Calculated properties

SiMe3(NHSiMe3) adsorbed on bare monoclinic HfO2(001) (coverage 0.95 × 10¹⁴ cm⁻², molecular state) was studied in r2SCAN+rVV10 (remark: the surface is metastable, as it has a lower form; at best metastable, as a reacted form is lower in r2SCAN+rVV10; a bond of the surface opens), where its E_def(surface) equals 0.32 eV, its deformation energy of the adsorbate equals 0.25 eV, its adsorbate-surface interaction energy relative to the deformed fragments equals -2.13 eV and its nonlocal vdW term of the adsorption energy equals -0.67 eV.
Within G0W0@ωB97X-D3(BJ)//ωB97X-D3(BJ), gaseous TiCl2(OEt) (name: dichloro(ethoxo)titanium) (remark: not checked against measurements) is found to have a BE of occupied level 13 (levels counted from the highest, degeneracies grouped) of 16.7 eV, a BE of occupied level 14 (levels counted from the highest, degeneracies grouped) of 16.9 eV, a BE of occupied level 15 (levels counted from the highest, degeneracies grouped) of 21.0 eV, a BE of occupied level 16 (levels counted from the highest, degeneracies grouped) of 24.1 eV, a BE of occupied level 17 (levels counted from the highest, degeneracies grouped) of 24.6 eV and a BE of occupied level 18 (levels counted from the highest, degeneracies grouped) of 31.0 eV.
hexagonal MoSi2(10-11), Si termination, with F in a subsurface interstitial site (least strongly bound atom of the F adlayer (9.8 nm⁻², 7 per cell), lowest-energy site at a depth of up to 2.15 Å, other adatoms remaining on the surface) was studied in BEEF-vdW on rescaled rev-vdW-DF2 geometries (remark: the same calculation in rev-vdW-DF2 missed its lab check on pure metals; a whole plane shifted sideways, so it may depend on the slab's size; reference state: metastable, as a structure with a displaced host atom lies lower), where its energy with respect to surface-adsorbed F equals 4.04 eV.
Within harmonic transition-state theory on RPBE//rev-vdW-DF2, *CH3NC(CH3)NCH2 → *CH3CNCH3 + *CH2N on the Al-terminated (10-11) facet of Ni2Al3 (remark: a much lower path may exist) is found to have a log10(k1/s⁻¹), forward step, T = 200 °C of -3.7, a log10(k1/s⁻¹), forward step, T = 300 °C of -0.8, a log10(k1/s⁻¹), forward step, T = 400 °C of 1.2, a log10 kb (s⁻¹ per site, unit coverages) at 300 °C of -0.9 and a log10 of the reactive sticking probability at 300 °C of 0.0.
One CH4 molecule in GeS2 with an amorphous structure (one amorphous cell, at the diffusion path's bottleneck, nearest atom 2.02 Å from its center in the gas-free matrix, minimum penetrant–matrix distance H–S 2.69 Å) was studied in PBE0-D3(BJ) on r2SCAN+rVV10 geometries (remark: not checked against measurements; a learned potential made the glass; the top is approximate, as no saddle converged), where its bottleneck energy of the easiest permeation path through the glass, relative to the permeant in vacuum equals 0.38 eV and its activation energy for diffusion, from the most stable site to the top of the easiest path through the glass equals 0.59 eV.
Within RPBE//r2SCAN+rVV10, the reaction SnH3* + H* → SnH2* + H2(g) (elimination from an adsorbed fragment; the group's H leaves with the other site's H) at two bonded surface atoms (Ge-SnH3 and Ge-H) on otherwise hydrogen-terminated Si(110) surface (1.25 nm² supercell) (remark: not checked against measurements) is found to have a barrier height ΔE‡ of 1.35 eV.
Within B2GP-PLYP-D3(BJ)//ωB97X-D3(BJ), the gas-phase dissociative electron attachment e⁻ + ZrCl4(NCMe) → ZrCl3(NCMe)⁻ + Cl (NCMe: acetonitrile) (remark: not checked against measurements) is found to have a thermochemical threshold at 0 K of 1.79 eV.
Within DFT-PBEsol, the band of the O-H stretch of weakly hydrogen-bonded OH bonded to Si (one mode per cell) at the reacting site after the step O-H* + SiH2I2 → O-SiH2I* + HI on α-cristobalite SiO2(101) with a single-silanol density of 4.9 nm⁻² (cell area 1.6 nm²) (remark: the product may have lower forms) is found to have a bond length averaged over the stretching bonds of 0.982 Å.
Within r2SCAN with HSE06 band edges, In-site Ti in InAlP2 in P-4m2 (remark: such peaks were too low in GaN; this method missed its lab check on levels) is found to have a luminescence peak if a centre of charge +1 captures an electron radiatively of 1.12 eV.
Within r2SCAN+rVV10, the reaction Si-O + H2S → Si-SH + H-O of one molecule with one Si-O bond in amorphous Si2N2O (at one 1.64 Å bond picked as typical, with the attacked Si bonded to 1 O and 3 N, and the leaving O to 2 Si at an angle of 114° to the bond) (remark: a learned potential made the glass; the highest of 2 saddles; the attacked bond doesn't fully break) is found to have a transition-state ΔZPE with respect to the free molecule and the bare glass of 0.07 eV.
Within HSE06 on r2SCAN geometries, an extra Ru atom in amorphous SrTiO3 (charge 0, mean over cells' lowest sites) (remark: not checked against measurements; a learned potential made the glass) is found to have a solution energy relative to an isolated Ru atom of -2.85 eV.
Within rev-vdW-DF2, the reaction Ir(EtCp)(chd)* → Ir(cyclo[C(CHCH3)CHCHCHCH])(chd)* + H* on Ir(211) precovered with 1.6 (EtCp) per nm² (1.82 nm² cell, chd: 1,3-cyclohexadiene) (remark: this method missed its lab check on clean surfaces' barriers) is found to have a saddle-point energy with respect to the gaseous reactant of -2.24 eV.
A surface Ru atom (bonded to 9 Ru, and to C of the adsorbate; 1.2 Å below the adsorbate-free surface's top heavy atom) beside reacted ZnMe2 (split into CH3Zn (on Ru) and CH3 (on Ru)) on O-precovered Ru(0001) (0.25 ML, hcp sites, 2×2) (θ = 0.99 nm⁻²) was studied in r2SCAN+rVV10 (remark: other products may be lower), where its minimum Ru–Ru bond length equals 2.58 Å, its longest Ru–Ru bond length equals 2.71 Å and its bond length between surface Ru and adsorbate C equals 2.13 Å.
Within LAK on r2SCAN geometries, an O atom (bonded to 2 In and 1 Ga; 3.76 Å from the defect) at an O vacancy (charge 0; the missing O was bonded to 2 In and 2 Ga; nearest metals Ga at 1.5 Å, In at 1.8 Å, In at 2.2 Å, Ga at 2.5 Å and Ga at 3.7 Å) in amorphous In-Ga-O with In:Ga = 1:2 (remark: such values missed their lab check; a learned potential made the glass) is found to have a NQCC C_Q for ¹⁷O of 5.51 MHz.
An F atom (in C4F4; bonded to C; one of 2 alike) of reacted hexafluorobutadiene (split into C4F4 (on Mo) and 2 × F (on Mo)) on adsorbate-free Mo(110) (θ = 0.89 nm⁻²) was studied in RPBE ΔSCF on r2SCAN+rVV10 geometries (remark: not checked against measurements; other products may be lower), where its core-level F 1s binding-energy shift (relative to F bonded to C in gaseous C4F6, a weighted mean over 6 such atoms, after adding the adsorbate-free surface's work function) equals -3.54 eV.
Au at the coincidence interface of Cu(111) with Ta-terminated trigonal Ta2N(0001) (one solute atom per 0.72 nm², matched at 13:9 surface cells, rotated by 13.9°, Ta2N strained by -1.2% and -1.2%) was studied in RPBE (remark: the same calculation in r2SCAN missed its lab check; an idealized interface, with no sites tried inside the Ta2N; the conductor would break within itself first), where its Δ(2γ_int) per solute atom in the Rice-Wang model, solute on the Ta2N fracture surface (negative = embrittling) equals -0.75 eV.
Within rev-vdW-DF2 on r2SCAN+rVV10 geometries, the reaction Si-O + CH3OH → Si-OCH3 + H-O of one molecule with one Si-O bond in H-containing amorphous SiOCN (11 at.% H, simulated as Si40O40N18C10H14) (lowest value found among bonds of this type) (remark: barely checked against measurements; the glass is a bond-switching model; probably about 0.2 eV too low, to judge by coupled cluster on molecules) is found to have an energy of the transition state with respect to the separated reactants (free molecule and glass) of 0.01 eV.
Within DFT-HSE06, La-site Zn in hexagonal La2O3 (charge +1, spin 1, about Cs symmetry, nucleus: La with 7 O at 2.34 to 2.79 Å, 2.79 Å from the atom with the most spin, mean of 2 alike) (remark: a lower, rearranged state exists; the isotropic part lacks core polarization) is found to have a ¹³⁹La isotropic hyperfine coupling constant of -5.95 MHz and a b(¹³⁹La) (A∥ = a_iso + 2b) of -0.54 MHz.
Within DFT-r2SCAN, an O atom (bonded to 4 In; 2.92 Å from the defect) at interstitial H (charge +1; as a hydroxyl; nearest metals In at 2.5 Å, Ga at 2.6 Å, Zn at 2.6 Å, In at 2.6 Å and In at 2.7 Å) in amorphous indium gallium zinc oxide with an atomic ratio of In:Ga:Zn = 3:1:1 (remark: such values missed their lab check; a learned potential made the glass) is found to have a NQCC C_Q for ¹⁷O of 2.19 MHz and an asymmetry ηQ of the quadrupole coupling tensor of 0.28.
rutile TiO2 with 3 B for Ti and 1 interstitial B in 12 formula units (lowest arrangement found, stress-free, space group P1, the ideal rutile cell's axes a ≤ b, single domain at 0 K and fixed strain) was studied in DFT-PBEsol (remark: the same calculation in r2SCAN+rVV10 missed its lab check; the rutile cell is partly reconstructed; the rutile cell can't hold a distortion that may lower it; the cell is polar, so this may be a frozen ferroelectric's response; undoped rutile TiO2 comes out much too soft), where its average total (electronic + ionic) dielectric constant equals 46.3, its εa(0) equals 54.5, its static permittivity εb equals 44.6 and its εc(0) equals 39.7.
An O atom (bonded to 2 In and 1 Zn; 3.91 Å from the defect) at interstitial H (charge +1; as a hydroxyl; nearest metals In at 2.5 Å, In at 2.6 Å, Ga at 2.9 Å, In at 3.2 Å and In at 3.5 Å) in low-density a-InGaZnO4 (ρ = 5.53 g/cm³) was studied in LAK on r2SCAN geometries (remark: such values missed their lab check; a learned potential made the glass; the sign means little, as η is near 1), where its NQCC C_Q for ¹⁷O equals -2.50 MHz.
Within r2SCAN on HSE06 geometries, a complex of an O monovacancy and Al-site Ca in corundum (Al2O3) (charge 0, spin 1/2, about C1 symmetry, nucleus: Al with 5 O at 1.76 to 1.98 Å, 3.79 Å from the atom with the most spin) is found to have a ²⁷Al quadrupolar coupling constant of 5.79 MHz and a spin-up minus spin-down electron count in the atom's Voronoi cell of 0.079 electrons.
Within r2SCAN+rVV10, 2H-phase MoTe2 (P63/mmc) with 2.08% O-for-Te substitution (dopant concentration 5.4×10²⁰ cm⁻³) (bulk van der Waals crystal, ordered neutral dopants, lattice fixed at undoped-host r2SCAN+rVV10 values, 3m site) (remark: not checked against measurements) is found to have an average O nearest-neighbor distance of 2.066 Å, a displacement of the O atom from its ideal lattice site of 0.89 Å and an average first-shell distance around the replaced atom in the undoped lattice of 2.722 Å.
Within DFT-r2SCAN, O diffusion along the bcc W Σ5[001](310) STGB (remark: this method missed its lab check) is found to have an energy change on segregation from the lowest-energy site in bulk W (negative if energetically favourable) of -2.74 eV.
Within TASK, an In vacancy near the interface of pseudomorphic In0.5Ga0.5As on InP(001) (0.8 Å into the InP from interface 1, at a site bonded to 2 As + 2 P) (remark: one site in one model; shallow levels aren't counted; the defect moves or rebonds away from this site) is found to have an equilibrium charge state with EF = E_VBM of In0.5Ga0.5As of 1 e and a thermodynamically stable charge state at EF = E_CBM in In0.5Ga0.5As of -3 e.
Within RPBE on rescaled r2SCAN geometries, a free-standing 1.2 nm diameter [100] nanowire of TaP in I41md (24 atoms per repeat, as Ta12P12, 300 K, current along the wire) (remark: not checked against measurements; functionals differ widely on its moments; another spin state competes) is found to have a ballistic conductance of 5.14 G₀, a specific ballistic conductance Gb/A of 0.345 ×10¹⁵ S/m², a (G_bal/A)/(G_bal/A)_bulk of 6.84, a conductivity normalised by its bulk value at the same constant τ of 3.31 and a percentage of ballistic conductance from the spin channel that dominates transport of 54 %.
the gas-phase dissociative ionization e⁻ + W(C2Me2)(CO)5 → W(CO)5⁺ + MeC≡CMe + 2 e⁻ (C2Me2: 2-butyne) was studied in B2GP-PLYP-D3(BJ)//ωB97X-D3(BJ) (remark: not checked against measurements), where its thermochemical threshold at 0 K equals 9.84 eV.
Within PBE0-D3(BJ)//ωB97X-D3(BJ), the gas-phase dissociation Cr(C2Me2)(CO)4 → Cr(CO)4 + MeC≡CMe (C2Me2: 2-butyne) (remark: not checked against measurements) is found to have a BDE(0 K) of 2.13 eV.
A Ga atom (bonded to 4 O at 1.81 to 2.05 Å and 1 Cl at 2.39 Å; bonded to the added Cl; 2.4 Å into the amorphous InGaZnO4 from the interface) at an O vacancy with added Cl (charge +1; 3.3 Å into the amorphous InGaZnO4 from the interface) in a stack of amorphous SiO2 film on amorphous InGaZnO4 was studied in HSE06 ΔSCF (remark: atoms' shifts narrowly missed their lab check; one small model of the interface; includes a wider rearrangement of the stack), where its Ga 2p core-level shift relative to the same atom in the defect-free structure equals 0.61 eV.
Within DFT-HSE06, Co on C's site in C in Fd-3m (net spin 0 μB at charge +1 and 1 μB at charge 0) (remark: such values missed their lab check) is found to have an emission FWHM at 0 K for electron capture in charge state +1 of 0.25 eV and a PL FWHM (0 K, hole capture, initial charge 0) of 0.27 eV.
Sc on Si's site next to a vacancy of C in 4H-SiC in P63mc (4H polytype, charge 0, spin 1/2, on the hexagonal site of C and the quasi-cubic site of Si, about Cs symmetry, nucleus: Si with 4 C at 1.88 to 1.89 Å, 3.01 Å from the atom with the most spin, mean of 2 alike) was studied in DFT-HSE06, where its spin-up minus spin-down electron count in the atom's Voronoi cell equals 0.012 electrons, its atomic s spin population ρs (PAW sphere) equals 0.002 electrons, its local p-channel spin population (PAW-sphere projection) equals 0.004 electrons and its d-orbital spin population in the atom's PAW sphere equals 0.002 electrons.
Within binary-encounter-Bethe (BEB) theory on G0W0 levels//ωB97X-D3(BJ), gaseous InF3 (name: indium trifluoride) (remark: not checked against measurements) is found to have an electron-impact total ionization cross section (TICS) at 15 eV of 0.0686 Å², an electron-impact total ionization cross section (TICS) at 20 eV of 1.26 Å², an electron-impact total ionization cross section (TICS) at 30 eV of 3.31 Å², an electron-impact total ionization cross section (TICS) at 50 eV of 5.81 Å², an electron-impact total ionization cross section (TICS) at 70 eV of 6.91 Å² and an electron-impact total ionization cross section (TICS) at 100 eV of 7.45 Å².